DFT results

* bare m-HfO2(-111) surface, N atom (bonded to N) of intact adsorbed N2O, coverage 0.76 per nm²: PBEsol ΔSCF on r2SCAN+rVV10 geometries (remark: not checked against measurements; less sure, as electrons probably drifted into a level that the hole pulls down) core-level N 1s binding-energy shift (relative to N bonded to N in gaseous N2O) -1.14 eV
* SiO2(101) (α-cristobalite, single SiOH: 4.9 nm⁻²), N atom (in C4H14N3Sn; bonded to 2 H and Sn; accepting an H bond from O) of the adsorbed product of the step O-Sn(NMe2)3* + NH3 → O-Sn(NH2)(NMe2)2* + HNMe2 (earlier: Sn(NMe2)4 binds at O-H and loses NMe2 as HNMe2), coverage 0.61 per nm²: HSE06 ΔSCF on r2SCAN+rVV10 geometries (remark: not checked against measurements; the product may have lower forms) core-level N 1s binding-energy shift (relative to N bonded to 3 H in gaseous NH3) -0.74 eV